DFT results

Task: estimate the HSE result for the Bi_{Te} defect in alpha-GeTe in R3m (remark: this method missed its lab check).
Answer: maximum stable charge state, q_max 0.00 e and lowest charge state that is stable -1 e

Task: estimate the HSE result for Au on B's site in h-BN in P63/mmc.
Answer: maximum stable charge state, q_max 1 e and lowest charge state that is stable -2 e

Q: What does r²SCAN with HSE06 band edges give for the Ga_{Ge} defect in zinc-blende GeSi in F-43m (remark: this method missed its lab check)?
A: The maximum stable charge state, q_max is 0.00 e and the lowest charge state that is stable is -1 e.

Q: What does r²SCAN with HSE06 band edges give for Sn on Ti's site in anatase TiO2 in I41/amd?
A: The maximum stable charge state, q_max is 2 e and the lowest charge state that is stable is 0.00 e.

Q: What does r²SCAN+rVV10 with HSE06 band edges give for the K_{i} defect in alpha-MoO3 (remark: a lower state may be missing; a further charge may be stable)?
A: The maximum stable charge state, q_max is 1 e and the lowest charge state that is stable is 0.00 e.

Task: estimate the HSE result for the N_{i} defect in diamond-cubic Ge in Fd-3m (remark: a further charge may be stable; a lower state may be missing; this method missed its lab check).
Answer: maximum stable charge state, q_max 0.00 e and lowest charge state that is stable -1 e

Q: What does r²SCAN+rVV10 with HSE06 band edges give for Nb on In's site in zinc-blende InAs in F-43m (remark: a charge may not be stable; this method missed its lab check)?
A: The maximum stable charge state, q_max is 2 e.

Task: estimate the r²SCAN with HSE06 band edges result for the Ti_{Cd} defect in hawleyite (CdS) (remark: this method missed its lab check).
Answer: maximum stable charge state, q_max 2 e and lowest charge state that is stable 0.00 e